ordered Sr0.5Ca0.5PbTe0.5Se0.5S [Pm] by mBJ → average electron effective mass 0.35 m_e
K3RbZnAs2 [R3m] by DFT (r2SCAN) → average electron effective mass 0.26 m_e
CaZn2Al2Se6 [P1] by MS1 → average electron effective mass 0.26 m_e
ordered Mg0.5Cd0.5F2 [I41md] by DFT (PBEsol) → average electron effective mass 0.49 m_e